| crystal | symmetry | case | measured | functional | result |
|---|---|---|---|---|---|
| K₃TlGeTe₄ | P4̄3n | temperature: 300 | - | Boltzmann equation in PET-MAD, on a structure that the potential relaxed and DFT didn't | mean relative phonon linewidth at 300 K (BTE, machine-learning potential) 8.11 % |
| Bi2O3 | Fd-3m | - | Bi2O3 (α, monoclinic, P21/c): band gap 2.8 eV | HSE06 | calculated band-gap energy 3.9 eV |
| pyrite-type MgSe₂ | - | - | - | HSE06 | ω_max(Γ) in HSE06 without LO-TO splitting 285 cm^-1; maximum IR mode intensity calculated with HSE06 392 km/mol per formula unit; volume-normalized sum of all IR mode intensities calculated with HSE06 12.16 km/mol per Å³; HSE06 intensity of the strongest IR band as a share of the total IR intensity 48 % |
| stishovite (SiO₂) | P4₂/mnm | (110)-oriented surface | SiO2 (phase not stated): mean surface energy 0.287 J/m² | r2SCAN | surface energy 1.4 J/m^2 |
| Bi(IO₃)(SO₄) | P2₁/c | window: 700 1400 | - | r2SCAN | phonon frequency ω of the strongest Raman-active mode with 700 < ω < 1400 cm⁻¹ 718 cm^-1; absolute Raman efficiency of the dominant line in the 700–1400 cm⁻¹ window 986.4 10⁻⁹ per cm and steradian; combined scattering efficiency of all Raman peaks from 700 to 1400 cm⁻¹ (longitudinal optical phonons omitted) 1776.4 10⁻⁹ per cm and steradian; integrated intensity of the strongest Raman peak between 700 and 1400 cm⁻¹ relative to the whole spectrum 29 %; highest Γ-point phonon frequency without LO–TO splitting 1173 cm^-1 |
| CdInPTe | R3m | temperature: 300 | - | Boltzmann equation in PET-MAD, on a structure that the potential relaxed and DFT didn't | relative coherence contribution to the lattice thermal conductivity at 300 K (BTE, machine-learned potential) 0.68 %; four-phonon scattering rate normalized to the total rate for heat-carrying phonons at 300 K (BTE with MLP force constants) 21.5 %; phonon mean free path at which the normalized cumulative κL reaches 0.5 (BTE with an MLFF, T = 300 K) 79.2 nm; MLIP lattice thermal conductivity in the a direction at 300 K from the phonon BTE 8.89 W/mK; κph,b (300 K, MLIP + BTE) 8.89 W/mK; c-axis lattice thermal conductivity at 300 K from the Boltzmann transport equation with a machine-learned potential 6.87 W/mK |
| stannite-type Cu₂ZnSiTe₄ | - | temperature: 300 | - | r2SCAN | c-axis phonon thermal conductivity κph at T = 300 K (Boltzmann transport equation, r²SCAN meta-GGA) 7.35 W/mK |
| CsCuSiTe₃ | C222₁ | - | - | r²SCAN+rVV10 | mean atomic volume 34 Å³ per atom |
| ZnSe | - | - | formation enthalpy -157.8 kJ/mol (α, 298.15 K, second-law evaluation, uncertainty 13, torsion-effusion vapour pressure) | r2SCAN | formation energy -0.9 eV atom⁻¹ |
| HfZn2Al | P4/mmm | (211) surface | - | PBEsol | surface energy 2.0 J/m^2 |
| Nb5CoAl2 | I4/mcm | - | - | PBEsol | density 7.37 g/cc; E_compound − E_competing phases 79 meV per atom; DOS at EF 0.92 per eV per atom |
| TaCoSi | F4̄3m | temperature: 300 | - | r2SCAN | c-axis phonon thermal conductivity κph at T = 300 K (Boltzmann transport equation, r²SCAN meta-GGA) 33.31 W/mK |
| CuPd₂O₃ | Cccm | temperature: 300 | - | Boltzmann equation in r²SCAN+rVV10 | mean fractional phonon linewidth at T = 300 K from r²SCAN Boltzmann transport calculations 0.45 %; wave-like tunneling fraction of the lattice thermal conductivity at 300 K from the Boltzmann transport equation with r2SCAN 0.80 % |
| Ag2Ge2Sb2Se5S | Pc | (100) surface | - | r2SCAN | surface energy 0.3 J/m^2 |
| CaAl₉Bi₂Sb₇Te | R3m | - | - | r2SCAN | bulk modulus B0 50 GPa |
| Ta₂WRe | Cmmm | (112)-oriented surface | - | r2SCAN | surface energy 3.2 J/m^2 |
| LiNiGa2 | Fm-3m | - | - | r²SCAN+rVV10 | spectral width of the hyperbolic region 0.00 eV; metric chroma (C*) 15; L* 74; a* -4; yellowness (b*) -14; smallest principal value of ħω_p 7.29 eV |
| Mg₃TaO₂N₂ | R3̄m | - | - | r2SCAN | smallest principal value of ħω_p 0.14 eV; ratio of the second-largest to the largest principal plasma energy 1; planar-surface αs 56 %; visible light transmittance of a film 200 nm thick 67 %; localized surface plasmon resonance quality factor −ε1/ε2 at 555 nm 0.00; reflectance at 555 nm 6 % |
| YRuBe₂B₂ | Pbam | - | - | r2SCAN | formation energy -0.4 eV atom⁻¹ |
| MgPtGe | Pnma | - | - | anisotropic Eliashberg theory in r²SCAN | r2SCAN superconducting critical temperature from the anisotropic Eliashberg equations 0.8 K |
| In₆Ga₂SeS₇ | R3m | - | - | r²SCAN+rVV10 | mean atomic volume 26 Å³ per atom |
| GaAl3As4 | R3m | - | - | r2SCAN | density 4.09 g/cc; E_compound − E_competing phases 1 meV per atom; cohesive energy 3.72 eV atom⁻¹ |
| TmZr₂Te₃ | P6̄2m | - | - | r²SCAN+rVV10 | bulk modulus B0 91 GPa |
| MnNi₂Ge₃ | Pnma | (101)-oriented surface | - | r2SCAN | surface energy 1.3 J/m^2 |
| Lu₂O₂Se | P3̄m1 | - | - | r²SCAN+rVV10 | density 9.55 g/cc; E_compound − E_competing phases -84 meV per atom; cohesive energy 6.92 eV atom⁻¹ |
| NaCa₃Gd₄Ti₃Ta₄NbO₂₈ | P1 | (010)-oriented surface | - | r2SCAN | surface energy 1.3 J/m^2 |
| LaAsSe | Pnma | - | - | r²SCAN+rVV10 | shear modulus 41 GPa; modulus of elasticity 101 GPa |
| AlCr(BO3)2 | R-3 | - | - | HSE06 | calculated minimum vertical gap between the valence and conduction bands 5.16 eV |
| ordered Mg₀.₇₅Cd₀.₂₅Se | P4̄3m | - | - | Boltzmann equation in r²SCAN+rVV10 | wave-like tunneling fraction of the lattice thermal conductivity at 300 K from the Boltzmann transport equation with r2SCAN 1.50 %; max-to-min anisotropy ratio of the phonon thermal conductivity at 300 K from r²SCAN BTE calculations 1.00; lowest principal lattice thermal conductivity at 300 K from the phonon Boltzmann equation with r2SCAN force constants 8.50 W/mK; mode-averaged phonon linewidth normalized by frequency at 300 K in r2SCAN with van der Waals corrections 0.8 %; r2SCAN BTE lattice thermal conductivity at 300 K, averaged over x, y and z 8.50 W/mK |
| YNiAs | P6₃/mmc | (101̄4)-oriented surface, treated as non-magnetic | - | PBEsol | work function Φ 3.5 eV |
| AlNOF₄ | Cmcm | - | - | r²SCAN+rVV10 | net magnetization 0.0 μB per atom |
| AgSbO₃ | Pn3̄ | - | - | r2SCAN | density 6.63 g/cc; E_compound − E_competing phases 47 meV per atom; cohesive energy 3.89 eV atom⁻¹ |